| Compound | Symmetry | System | Functional | Remark | Result |
|---|---|---|---|---|---|
| Ba4 O10 Zr3 | I4/mmm, tetragonal | O vacancy, Wyckoff 4e, x = 0, y = 0, z = 0.07 | r2SCAN with HSE06 band edges | further charges may be stable | luminescence band width at room temperature for capture of a hole by the defect with charge +1 0.63 eV |
| h-BN | - | N vacancy | DD-RSH-CAM | - | luminescence band width at room temperature for capture of a hole by the defect with charge 0 0.76 eV |
| Nb2 O15 P4 | P21, monoclinic | C atom occupying an O lattice site, 2a site at (0.48, 0.77, 0.72) | r2SCAN with HSE06 band edges | further charges may be stable | emission bandwidth at room temperature for electron capture by a center of charge +2 0.79 eV |
| Na1 O4 P1 Zn1 | P21/c, monoclinic | Li atom occupying a Zn lattice site | r2SCAN with HSE06 band edges | further charges may be stable | emission bandwidth at room temperature for electron capture by a center of charge 0 0.84 eV |
| ferroelectric LiTaO3 | R3c, rhombohedral | Cl atom occupying an O lattice site | r2SCAN with HSE06 band edges | further charges may be stable | luminescence band width at room temperature for capture of a hole by the defect with charge 0 0.67 eV |
| Cd1 Mg1 Te2 | R3m, rhombohedral | Cd vacancy | r2SCAN+rVV10 with HSE06 band edges | further charges may be stable | emission bandwidth at room temperature for electron capture by a center of charge -1 0.33 eV |
| Nb2 O6 Sr1 | P21/c, monoclinic | F atom occupying an O lattice site, Wyckoff 4e, x = 0.25, y = 0.14, z = 0.37 | r2SCAN with HSE06 band edges | further charges may be stable | luminescence band width at room temperature for capture of a hole by the defect with charge 0 0.51 eV |
| double perovskite Ba2YTaO6 | Fm-3m, cubic | Ti atom occupying a Ta lattice site | r2SCAN with HSE06 band edges | The perfect crystal gains by a distortion that a defect or a carrier set off in another calculation, so it is probably unstable at 0 K, and these numbers are for the undistorted form | emission bandwidth at room temperature for electron capture by a center of charge 0 0.70 eV |
| δ-SrSiO3 | - | O self-interstitial | r2SCAN with HSE06 band edges | - | luminescence band width at room temperature for capture of a hole by the defect with charge -2 0.66 eV |
| Ba2 P2 Se6 | P21/c, monoclinic | As atom occupying a Se lattice site, Wyckoff 4e, x = 0.33, y = 0.52, z = 0.26 | r2SCAN+rVV10 with HSE06 band edges | - | emission bandwidth at room temperature for electron capture by a center of charge 0 0.36 eV |
| SrCuTeF | P4/nmm | F on Te's site | r2SCAN with HSE06 band edges | - | emission bandwidth at room temperature for electron capture by a center of charge +1 0.47 eV |
| Al1 Ga3 Sb4 | P-43m, cubic | Cr atom occupying a Ga lattice site | r2SCAN+rVV10 with HSE06 band edges | - | emission bandwidth at room temperature for electron capture by a center of charge 0 0.18 eV |